crystal, space group, case, functional, remark, result, measured
the reaction CH3CH2I* → CH3CHI* + H* on Ru(0001) precovered with 5.9 CH3 per nm², -, 1.02 nm² cell, harmonic transition-state theory on rev-vdW-DF2, "this method missed its lab check on clean surfaces' barriers; the barrier may be too high, as the path starts above the reactants' lowest state", log10 of the rate constant of the forward reaction in s⁻¹ at 200 °C 3.8; log10 of the rate constant of the forward reaction in s⁻¹ at 300 °C 5.2; log10 of the rate constant of the forward reaction in s⁻¹ at 400 °C 6.2, -
the aqueous oxidation of the Ge-Si bond of Ge(SiH3)(OH)F-SiH3 (a cluster model of SiGe) by peracetic acid, -, "3 further explicit waters, etchant at 1 mol/L, multistep oxidation", ωB97M-V/C-PCM//B3LYP-D4, this method missed its lab check, "Gibbs free energy of association of the separated reactants into the reactant complex at 25 °C 26.6 kJ/mol; free energy of TS1 with respect to the isolated reactants at 25 °C (Si–O formation with 3 H transfers) 78.7 kJ/mol; ΔG(INT) vs. separated reactants (bond intact, 25 °C) 43.2 kJ/mol; Gibbs energy of the second transition state relative to the separated reactants (Ge-O forms, Ge-Si breaks, O-O breaks and 2 H transfers, 25 °C) 75.0 kJ/mol; product-complex free energy at 25 °C, referenced to the free reactants -446.4 kJ/mol", -
4H-carborundum, "P6_3mc, No. 186", "Li_C center, 4H polytype, C k site, charge state +1, off-site Li resembling an interstitial-vacancy pair, free-carrier scattering neglected, defect concentration 1×10²⁰ cm⁻³, directionally averaged", r2SCAN + T-matrix and Boltzmann transport, this method missed its lab check on dopants that give free carriers, lattice thermal conductivity κL at 300 K in the mass-only approximation for defect scattering 424 W/m-K, -
amorphous In-Ga oxide (In:Ga = 2:1), -, "Ga atom (bonded to 4 O; 3.98 Å from the defect) at an O vacancy (charge 0; the missing O was bonded to 4 In; nearest metals In at 1.7 Å, In at 1.9 Å, In at 2.3 Å, In at 2.4 Å and Ga at 3.5 Å)", HSE06 on r2SCAN geometries, "such values missed their lab check; a learned potential made the glass; it may ionize in a larger cell; the sign means little, as η is near 1", gallium-71 quadrupolar coupling C_Q -22.8 MHz, -
reaction Ir(CH2CHCHCH2)(Cp)* + O* → Ir(cyclo[CCHCHCHCH])(CH2CHCHCH2)* + OH* on Ir(111), -, -, harmonic transition-state theory on rev-vdW-DF2, "this method missed its lab check on barriers; an adsorbate's ring lies on the surface, and has nearly left its metal; a lower path, on which other bonds change too, may exist", log10 of the reverse reaction rate per site in s⁻¹ at unit coverages and 300 °C -16.9, -
reaction of Al(C2H5)2I with HI to form Al(C2H5)I2 and C2H6 in the gas phase, -, -, ωB97M-V//ωB97X-D3(BJ), this method missed its lab check on activation energies, activation enthalpy ΔH‡ at 298 K for the singlet pathway from isolated reactants 9.9 kJ/mol, -
W (wolfram), "Im-3m, No. 229", "free-standing 1.12 nm thick (110) film, 5 atomic layers thick, top surface covered by an ordered nitrogen overlayer at 7 atoms nm⁻²", RPBE on rescaled r2SCAN geometries, this method missed its lab check on elements' work functions, work function Φ averaged over both faces 5.05 eV, -
"gallium zinc oxide (amorphous, 2 Ga per 1 Zn)", -, "O atom (bonded to 2 Ga and 1 Zn; 2.63 Å from the defect) at an O vacancy (charge +2; the missing O was bonded to 2 Ga and 1 Zn; nearest metals Ga at 1.9 Å, Ga at 2.1 Å, Zn at 2.5 Å, Ga at 3.4 Å and Ga at 3.5 Å)", HSE06 on r2SCAN geometries, such values missed their lab check; a learned potential made the glass, nuclear quadrupole coupling constant C_Q of ¹⁷O 5.19 MHz, -
Cl elimination from adsorbed SiHCl3 to adsorbed SiHCl2 on Si-terminated Mo3Si(110) already carrying 8.9 Cl/nm², -, 1.35 nm² surface supercell, optB88-vdW//rev-vdW-DF2, "not checked against measurements; the layer rearranges into a higher form than its reference, and a lower one may exist", "reaction energy E_rxn, non-interacting separate adsorbates 2.27 eV", -
bare hex-La2O3(0001), -, "ordered monolayer of the thiol C12H26S (R-SH → RS* + H*, R = dodecyl, H* on a surface anion)", optB88-vdW on rev-vdW-DF2 geometries, "this kind of calculation missed its lab check; at one density or more, includes a rearrangement of the surface", "packing density with the lowest energy per molecule among 2.99, 3.74 and 4.99 3.74 molecules/nm²", -
TiSi, Pnma, "free-standing 2.93 nm thick (100) film, 36 atomic layers, both faces Ti-terminated and cut 0.86 Å above the next Si layer", RPBE on rescaled r2SCAN geometries, not checked against measurements, excess energy with respect to bulk at 0 K 0.137 eV/atom; (E − E_bulk)/A at 0 K (A the nominal surface area) 2.14 J m⁻², -
amorphous oxide with a metal composition of In:Ga:Zn = 2:1:1, -, "random O atom, no defects", LAK with a full core hole on r2SCAN geometries, such values missed their lab check; a learned potential made the glass, "onset energy E_onset of the O K absorption edge at 0.25 Mb (average of the 6 sites with a first coordination shell of 3 In, 1 eV broadening, calibrated against the measured ZnO peak) 531.12 eV; O K-edge absorption onset averaged over the 7 sites bonded to 3 In and 1 Ga (0.25 Mb threshold, 1 eV broadening, calibrated to the measured ZnO peak) 532.03 eV; O K-edge absorption onset averaged over the 7 sites bonded to 3 In and 1 Zn (0.25 Mb threshold, 1 eV broadening, calibrated to the measured ZnO peak) 531.56 eV; onset energy E_onset of the O K absorption edge at 0.25 Mb (average of the 7 sites with a first coordination shell of 4 In, 1 eV broadening, calibrated against the measured ZnO peak) 531.50 eV; O K-edge absorption onset averaged over the 6 sites bonded to 1 In and 2 Ga (0.25 Mb threshold, 1 eV broadening, calibrated to the measured ZnO peak) 532.31 eV; site-averaged O K-edge XANES onset energy (4 sites with 1 In, 2 Ga, and 1 Zn nearest neighbors, 0.25 Mb cross-section criterion, 1 eV broadening, energy scale aligned with the measured ZnO peak) 532.51 eV", -
PtSi (platinum monosilicide), "Pnma, No. 62", "isotypic with MnP, axes chosen so that b < a < c", RPBE, "in r2SCAN the structure is unstable, or nearly so, even before it's strained", unit cell dimension a 5.686 angstrom; lattice constant b 3.645 angstrom; c 6.021 angstrom, "a = 5.93 Å (oP8, on the paper's own axes)"
HfSiO4, I41/amd, "interstitial Fe, in the lowest form on its migration path", DD-r2SCAN, the supercell may bias an open shell's anisotropy; not checked against measurements, "lowest eigenvalue of the elastic dipole tensor in charge state 0 (positive for lattice expansion) 9.5 eV; median of the three elastic dipole tensor eigenvalues for the defect with charge 0 (positive when the crystal tends to expand) 12.4 eV; elastic dipole tensor, max. principal value (q = 0, > 0 for expansion) 15.2 eV", -
dissociation of adsorbed PF into adsorbed F and P on Al-terminated NiAl(100), -, -, rev-vdW-DF2, "this method missed its lab check; no saddle, as the path falls straight to the products", "barrier along the proposed path, relative to the adsorbed reactant 0.15 eV", -
bond cleavage in HCN* forming CH* + N* on Si-terminated tetragonal WSi2(112) after preadsorption of 12.1 N atoms nm⁻², -, 1.24 nm² surface supercell, rev-vdW-DF2, "this method missed its lab check on clean surfaces' barriers; the layer has a lower arrangement that the search missed; the barrier may be too high, as the path starts above the reactants' lowest state; the saddle has no imaginary mode on a rigid slab; the surface itself rearranges; counts from the reactant's rearranged layer; the top may be too high, as its layer is in a higher form than the reactant's; may include a further rebuilding of the surface; a lower path, on which other bonds change too, may exist; the barrier may be too low, as DFT didn't follow the whole path; any barrier to entering the layer is left out", saddle-point energy with respect to the gaseous reactant -0.28 eV, -
the reaction CoH(PF3)* → CoH* + PF3* on Co/Si-terminated CoSi2(110), -, -, r2SCAN+rVV10//rev-vdW-DF2, this method puts whole depositions too far uphill, "reaction energy E_rxn, non-interacting separate adsorbates -0.71 eV", -
baddeleyite-type hafnium(IV) oxide, -, "Ag_i center, charge 0, spin 1/2, about C1 symmetry, nucleus: Ag with 3 O at 2.13 to 2.32 Å and 4 Hf at 2.57 to 2.83 Å, part of the defect and with the most spin", DD-PBE0 on HSE06 geometries, transition-metal guests' couplings missed their lab check; this charge is never the stable one, (A∥ − A_iso)/2 for ¹⁰⁷Ag -11.4 MHz, -
"initially bare Mo(110), then modified (added H: 1.2 per nm²)", -, "recoil ejection of Mo from the surface, kick along the outward normal to the Mo atom, which has 10 Mo-Mo and 1 Mo-H bonds to the surface and lies 1.11 Å below the highest atom, 0.84 nm² cell at 0 K, one trajectory after a recoil of 7.981 eV", r2SCAN molecular dynamics, -, displacement of Mo along the outward surface normal after 137.19 fs 3.53 angstrom; displacement of Mo along the outward surface normal after 174.59 fs 4.01 angstrom; displacement of Mo along the outward surface normal after 220.79 fs 4.52 angstrom, -
H_i in a-In-Al-Zn-O (In:Al:Zn = 3:1:2), -, "EF − E_CBM = 0, Δμ = 0 with respect to ½H2", DD-PBE0, "a learned potential made the glass; the activation energy is too high, to judge by measurements on In-Ga-Zn oxides", "inter-sample standard deviation of the lowest formation energy plus the long-range migration barrier, charge state +1 0.07 eV", -
Sb4 adsorbed on single-layer 1T-HfS2, -, "most stable configuration found, no reaction with the surface", HSE06+D3(BJ)//r2SCAN+rVV10, the same calculation in r2SCAN+rVV10 missed its lab check, energy gain per atom on clustering of isolated adatoms (positive if clustering is favorable) 1.79 eV; average energy per atom needed to remove all atoms of the cluster from the surface to vacuum as free atoms 2.53 eV; binding energy relative to separate adsorbed clusters of 2 and 2 atoms (positive if bound) 3.22 eV, -
hydroxylated α-Al2O3(0001) surface with 15.3 bridging OH groups per nm², -, "band of the C-H stretch of CH2 bonded to two C (the higher in wavenumber of 2 such; one mode per cell) at the reacting site after the step Ru(chd)(CO)3 → Ru(chd)(CO)2* + CO (chd = 1,3-cyclohexadiene), 1.4 nm² supercell", rev-vdW-DF2, such values missed their lab check in r2SCAN+rVV10; the product may have lower forms, wave number (harmonic) 2960 cm^-1, -
Ru substituting for Ti at the coherent interface of C54 TiSi2(001) with O-terminated α-quartz SiO2(0001), -, "substituting on the most compressed Ti site, one solute atom per 0.59 nm², matched at 1:1 surface cells, rotated by 0.1°, SiO2 strained by -2.9% and -3.4%, with a the shortest axis and c the longest", r2SCAN meta-GGA, "not checked against measurements; an idealized interface, with no sites tried inside the SiO2", segregation energy from substitutional solution in the TiSi2 bulk (negative when the solute is bound) 1.77 eV, -
alpha-cristobalite SiO2 (101) surface carrying 4.9 × 10¹⁴ single silanols/cm², -, "band of the bend of OH bonded to Si (the highest in wavenumber of 4 such; one mode per cell) at the reacting site after the step O-Ru(C5H5)* + HCOOH → O-Ru(O2CH)* + CpH (earlier: RuCp2 binds at O-H and loses Cp as CpH), 1.6 nm² supercell", r2SCAN+rVV10, not checked against measurements; the product may have lower forms, out-of-plane IR intensity per cell 5.3 km/mol, -
a single Mg adatom on Pt(111), -, -, transition-state theory on RPBE with r2SCAN+rVV10's prefactor, "the same calculation in r2SCAN+rVV10 missed its lab check on barriers; only a scale, as the barrier is under 3 kT", jump rate per path along the easiest diffusion direction at 250 °C 2.1e+11 s⁻¹; jump rate per path along the easiest diffusion direction at 400 °C 4e+11 s⁻¹, -
pristine (110) surface of rutile TiO2, -, "ordered monolayer of the phosphonic acid C6H6F9O3P (R-PO(OH)2 → RPO3H* + H*, R = 1H,1H,2H,2H-perfluorohexyl, H* on a surface anion)", r2SCAN+rVV10 on rev-vdW-DF2 geometries, "this kind of calculation missed its lab check; sensitive to the slab's thickness; at one density or more, protons moved, so the layer isn't quite the equation's product", "packing density with the lowest energy per molecule among 2.09, 2.61 and 3.49 2.09 molecules/nm²", -
gaseous Co(C12H12) (C12H12 has SMILES c1c[cH-]c(CCc2ccc[cH-]2)c1), -, corresponding to the crystal of space group P-3c1 with a primitive cell of 18 formula units, rev-vdW-DF2, -, dipole moment μ 0.34 D; average Co-C bond distance 2.082 angstrom, -
the aqueous oxidation of the Ge-H bond of GeH2(GeH3)-H (a cluster model of germanium) by ClO⁻, -, "3 further explicit waters, etchant at 1 mol/L, one-step oxidation", ωB97M-V/SMD//B3LYP-D4, this method missed its lab check, "relative electronic energy of the pre-reactive complex (separated reactants set to zero) -21.6 kJ/mol; electronic energy of the transition state relative to the separated reactants (Ge-O forms, H-O forms, Ge-H breaks and O-Cl breaks) 74.7 kJ/mol; E_elec(PC) rel. to isolated reactants -388.7 kJ/mol", -
"freestanding (011)-oriented Hf0.5Zr0.5O2 thin film 16 cation layers thick, cut from the ferroelectric orthorhombic Pca2_1 phase", -, "bare faces, alternately stacked Hf and Zr planes, polar direction parallel to c", r2SCAN on r2SCAN+rVV10 geometries, not checked against measurements, bulk energy of the parent phase with respect to monoclinic P21/c bulk 54.6 meV per cation, -
"Y/H co-doped ZrO2 (antipolar o-phase, Pbca, 3.12% Y on cation sites, 1.56% H on anion sites)", -, "no applied stress, one SQS realization with cell contents Zr31YO63H", DFT-LDA, not checked against measurements, "energy difference from the polar Pca2_1 phase, E − E(Pca2_1) -11.1 meV per formula unit", -
α-beryllium monoxide, -, "v_Be center, spin magnetic moments of 3 and 2 μB in charge states +1 and 0, respectively", HISS, such values missed their lab check, "Franck–Condon relaxation energy in charge state +1 after a vertical transition from charge state 0 1.24 eV; Huang–Rhys factor S for relaxation in charge state +1 from the geometry of charge state 0 13; effective phonon energy at charge +1, +1/0 configuration coordinate 88 meV; Franck–Condon relaxation energy in charge state 0 after a vertical transition from charge state +1 1.31 eV; Huang–Rhys factor S for relaxation in charge state 0 from the geometry of charge state +1 12; effective phonon energy at charge 0, +1/0 configuration coordinate 99 meV", -
N on O's site near the interface of amorphous Al2O3 on bixbyite In2O3(001), -, 2.5 Å into the bixbyite In2O3 from interface 1, HISS, one site in one model; shallow levels aren't counted; includes a wider rearrangement of the stack; a more oxidized form may be more stable, stable charge state with the Fermi level at the valence band maximum of bixbyite In2O3 5 e, -